[HSE06] Li₂CdSiO₄(120) slab (Pmn2₁, orthorhombic), terminated by Li over CdO, O and LiO₂, from the bulk band edges: ionization potential (IP) = 6.77 eV